First-principles data

Task: estimate the ωB97M-V//ωB97X-D3(BJ) result for the gas-phase dissociative ionization e⁻ + AlCl2(SH) → AlCl(SH)⁺ + Cl + 2 e⁻ (remark: not checked against measurements).
Answer: thermochemical threshold energy at 0 K 12.41 eV

Q: What does B2GP-PLYP-D3(BJ)//ωB97X-D3(BJ) give for the gas-phase dissociative electron attachment e⁻ + Ir(C4H6) → Ir⁻ + 1,3-C4H6 (ligand: butadiene) (remark: not checked against measurements)?
A: The thermochemical threshold energy at 0 K is 0.87 eV.